Computed values

CaScTiPt2 (I-4m2), (100) surface, 10.9 Å thick film / DFT (r2SCAN) / work function: 3.39 eV
RhCoAl2 (Fm-3m), (110) surface, 12.3 Å thick film / DFT (r2SCAN) / work function: 4.93 eV
Nb4Ir4Ga2BiSb (I-4) / PBE0 / shear modulus (Hill average): 81.42 GPa / Young's modulus (Hill average): 214.3 GPa / highest zone-centre vibration of the computed cell: 261.9 cm⁻¹ / energy of mixing from Nb2Ir2GaBi and Nb2Ir2GaSb in the I-42d structure: 1.492 meV/atom / Poisson's ratio (Hill average): 0.316 / longitudinal speed of sound in a polycrystal: 5.080 km/s
TiMo3S6Se2 (Pmm2), neutral molybdenum-on-titanium antisite (MoTi), simulation box of 48 atoms / rVV10 / density of states within about 0.4 eV of the Fermi level: 0.311 states/eV per atom
Y4Au3Zn (P4/mmm), (110) surface, 5.0 Å film / DFT (r2SCAN) / surface energy: 1.12 J/m²
CaMgSb2 (Pmmn), (100) surface, 6.5 Å thick film / DFT (r2SCAN) / work function: 4.35 eV
MgHfSn2 (R-3m), (11-20) surface, 8.3 Å film / MVS / density of states within about 0.2 eV of the Fermi level: 0.428 states/eV per atom
CsCdTlCl6 (P312), neutral vacancy on the chlorine sublattice (VCl), simulation box of 27 atoms / hybrid DFT (HSE06) / mean outward shift of the defect site's first shell of neighbours: 0.375 Å / largest shift of a host atom: 0.600 Å
MgBeZn2O4 (I-42m) / TASK / median energy of the optical transitions: 11.96 eV
Sc3Se (P1), neutral vacancy on the scandium sublattice (VSc) (14-fold site), simulation box of 32 atoms / hybrid DFT (HSE06) / density of states within about 0.4 eV of the Fermi level: 0.791 states/eV per atom
Ca4GeTe3Se2 (P1) / PET-OMAD-S (machine-learned potential) / transverse speed of sound in a polycrystal: 2.411 km/s / elastic Debye temperature: 260.9 K
W2IrPt (P4/mmm), neutral platinum-on-tungsten antisite (PtW), simulation box of 36 atoms / DFT (r2SCAN) / mean outward shift of the defect site's first shell of neighbours: 0.031 Å / largest shift of a host atom: 0.042 Å
Mn3WO6 (R3), neutral vacancy on the oxygen sublattice (VO) (site 2 of 2), simulation box of 40 atoms / DFT (r2SCAN) / computed widest gap near the Fermi level: 0.706 eV / computed gap between filled and empty levels: 0.706 eV
RuCo2PtAl4 (R-3m), neutral ruthenium-on-platinum antisite (RuPt), 32-atom supercell, referenced to the pure elements / MACE-MPA-0 (machine-learned potential) / defect formation energy: 0.37 eV
1T-SiTe2, substitutional carbon impurity at the silicon site (CSi), 1-in-9 replacement / HSE06+D3(BJ) / density of states within about 0.4 eV of the Fermi level: 0.306 states/eV per atom
ordered MnP0.5As0.5 (Pmn2_1), (100) surface, 9.7 Å thick film / DFT-PBEsol / net moment: 0.98 μB per atom
HfTa3V8 (P3m1) / hybrid DFT (HSE06) / bulk modulus: 205 GPa
ScIn4GaN6 (P3), substitutional germanium impurity at the indium site (GeIn) (site 1 of 2), 1-in-12 replacement / DFT-PBEsol / substitution energy: -0.29 eV
Cu2ZnSiSe3Te (Cm), Mg substituting for Cu, 1 in 8 / hybrid DFT (HSE06) / computed widest gap near the Fermi level: 1.141 eV / computed gap between filled and empty levels: 0.000 eV
Ta4Nb2MoWCo4 (Amm2) / MACE-MPA-0 (machine-learned potential) / energy of formation: -0.19 eV per atom
CoPt (P4/nmm) / HSE12s (remark: doubtful: the cells may be in different spin or electronic states, so their differences needn't come from the stated change) / net moment: 1.29 μB per atom [observed: CoPt (CuAu type, P4/mmm): saturation moment per atom = 1 μB (0 K, ordered state)]
ordered VW0.5Mo0.5Te4 (P3m1), substitutional tantalum impurity at the molybdenum site (Ta_Mo), 1-in-4 replacement / DFT (r2SCAN) (remark: doubtful: the moment doesn't fit the electron count, so bands are partly filled on this k-mesh) / net spin moment of the cell: 8.112 μB / largest spin moment on one atom: 1.258 μB
WRu2Al (Fm-3m), neutral ruthenium-on-aluminum antisite (RuAl), simulation box of 32 atoms / DFT (r2SCAN) / mean outward shift of the defect site's first shell of neighbours: 0.098 Å / largest shift of a host atom: 0.113 Å
Mn2Ge, (10-10) thin film, thickness: approx. 14 Å / hybrid DFT (HSE06) / density of states within about 0.2 eV of the Fermi level: 0.296 states/eV per atom / spin polarisation near the Fermi level: -11.65 % / largest spin moment on one atom: 4.118 μB